Computed values

| Compound | Case | Method | Remark | E$_m$ into a neighbouring V_Ta [eV] |
|---|---|---|---|---|
| Pd at an Ta site in a-TaB$_2$ | mean over sites | PBEsol on r2SCAN geometries | not checked against measurements; a learned potential made the glass; sites were chosen for an easy hop of the host's atom | 0.58 |